Calculated properties

MS-B86bl gives a neutral Sc vacancy (14-fold site) in Sc3RuPt2 [P4/mmm, no. 123] (24 atoms per supercell) (remark: doubtful) a density of electronic states g(E) within roughly 0.4 eV on either side of the Fermi level of 0.365 states/eV per atom. HSEsol gives a neutral Co vacancy in CaCoNiGe2 [I-4m2] (25-atom cell) a density of electronic states g(E) within roughly 0.4 eV on either side of the Fermi level of 0.347 states/eV per atom, a spin polarization near E_F of 11.36 %, a net magnetic moment of the simulation cell (spin only) of 5.822 μ_B and a largest atomic spin magnetic moment of 1.650 μ_B. PBEsol gives a Fe substitutional on Al in chalcopyrite AgAlS2 (with 25% iron) a net magnetic moment of the simulation cell (spin only) of 4.997 μ_B and a largest atomic spin magnetic moment of 3.404 μ_B. RPA@r2SCAN predicts that ZrTi3Nb2Sb2 [I4mm, no. 107] has a formation energy from the elements of -0.39 eV atom⁻¹. PBEsol gives a ZrTi2In5(100) slab [I4/mmm, no. 139] (6.4 Å thick layer) a work function of 4.20 eV. r2SCAN gives a Pd substitutional on Au (next to 10 Au and 2 Cr) in CrAu8 [I4/mmm, no. 139] (1-in-24 replacement) a cell length a of 8.706 angstrom, a c-axis lattice parameter of 4.089 angstrom, an average bond length at the dopant site (12 nearest neighbors) of 2.875 angstrom and a change in average atomic volume of -0.691 %. MVS gives a Rb2Cu2ZrS4(010) slab [C2/m, no. 12] (7.6 Å thick layer) an electron affinity (EA) of 2.35 eV. HSE06 predicts that a neutral In-on-Y antisite in Y3AgIn5 [P31m, no. 157] (27 atoms per supercell) has a density of electronic states g(E) within roughly 0.4 eV on either side of the Fermi level of 0.381 states/eV per atom.